{"formula": "cubic nickel monoaluminide (NiAl)", "sg": "Pm3̄m", "case": "vacancy-assisted Ca migration, substitutional on the Al site, paired with V_Al", "xc": "RPBE on r²SCAN geometries", "remark": "not checked against measurements; in the lowest pair an atom of Ni has filled the Al vacancy and left its own site empty", "vacancy–solute binding energy, positive for attraction [eV]": 0.67}